At the r2SCAN+rVV10 level, PtMoTe₄ in P-1 shows a net spin moment of 0.00 μ_B/atom.

At the hybrid DFT (HSE06) level, Sr2GaRuO6 in Pm-3m shows a net spin moment of 0.15 μ_B/atom.

According to r2SCAN+rVV10, B2O2S in P21/m has a net spin moment of 0.00 μ_B/atom.

At the DFT (r2SCAN) level, Pd₂AuGaO₅ in Amm2 shows a net spin moment of 0.00 μ_B/atom.

According to DFT (r2SCAN), SrSO₄ in I-42m has a net spin moment of 0.00 μ_B/atom.

At the DFT (r2SCAN) level, ZnScO in P2₁/c shows a net spin moment of 0.00 μ_B/atom.

According to r2SCAN+rVV10, Rh₃SbTe₅ in Pm has a net spin moment of 0.00 μ_B/atom.

At the DFT (r2SCAN) level, MnAgAs in P4/nmm shows a net spin moment of 0.00 μ_B/atom.

At the r2SCAN+rVV10 level, TlAgMoS₄ in I-4 shows a net spin moment of 0.00 μ_B/atom.

According to DFT (r2SCAN), LuOsPd in P1 has a net spin moment of 0.00 μ_B/atom.

According to DFT (r2SCAN), Y₂ZnRuO₆ in P2₁ has a net spin moment of 0.00 μ_B/atom.

According to DFT (r2SCAN), WB₄ in P6₃/mmc has a net spin moment of 0.00 μ_B/atom.

According to DFT (r2SCAN), Li₄CoFeS₄ in P-42m has a net spin moment of 0.00 μ_B/atom.

At the DFT (r2SCAN) level, Ta5N3 in Pca21 shows a net spin moment of 0.00 μ_B/atom.

According to r2SCAN+rVV10, NbTe₂ in P6₃/mmc (remark: the magnetic order is undecided) has a net spin moment of 0.29 μ_B/atom.

At the revTPSS level, ScNbFe₂CoSi in Cmc2₁ shows a net spin moment of 0.00 μ_B/atom.

At the DFT (r2SCAN) level, CaBi₂ZrS₆ in C2/c shows a net spin moment of 0.00 μ_B/atom.

At the r2SCAN+rVV10 level, CuRuO5 in P21212 shows a net spin moment of 0.00 μ_B/atom.

At the r2SCAN+rVV10 level, Pt₃Se₂ in R32 shows a net spin moment of 0.00 μ_B/atom.

According to DFT (r2SCAN), AgGa₃As₂Se₂ in P-4m2 has a net spin moment of 0.00 μ_B/atom.

According to r2SCAN+rVV10, Tm5Os2Te2 in Cmce (remark: 4f moments left out) has a net spin moment of 0.00 μ_B/atom.

According to r2SCAN+U, Li₃₆Ni₉Ge₂O₃₁ in C2 (remark: the magnetic order is undecided) has a net spin moment of 0.23 μ_B/atom.

At the r2SCAN+rVV10 level, Sn₂NI in C2/c shows a net spin moment of 0.00 μ_B/atom.

According to r2SCAN+rVV10, Ga5BiP4 in P-3m1 has a net spin moment of 0.00 μ_B/atom.

At the DFT (r2SCAN) level, K3DyF6 in P21/c (remark: 4f moments left out) shows a net spin moment of 0.00 μ_B/atom.

According to r2SCAN+rVV10, Bi₂IrSe₅ in P2/m has a net spin moment of 0.00 μ_B/atom.

At the DFT (r2SCAN) level, AlSbF8 in C2/c shows a net spin moment of 0.00 μ_B/atom.

According to DFT (r2SCAN), Zr₃N₄ in Cmcm has a net spin moment of 0.00 μ_B/atom.

At the r2SCAN+U level, Sr2Ti2AsF5 in P4/nmm shows a net spin moment of 0.00 μ_B/atom.

At the r2SCANh level, Cu₁₁O₈(AsO₄)₂ in P-1 shows a net spin moment of 0.03 μ_B/atom.

According to r2SCAN+rVV10, AsO in P2₁/c has a net spin moment of 0.00 μ_B/atom.

According to DFT (r2SCAN), Au₂Ga₂SiO₄ in P-4 has a net spin moment of 0.00 μ_B/atom.